trigermanium tetranitride (Ge3N4) (space group I-43d) by GGA-PBEsol -> energy relative to the P63/m phase 48.34 meV atom⁻¹
cubic trisilicon tetranitride by PBE+D3 -> energy relative to the P63/m phase 81.73 meV atom⁻¹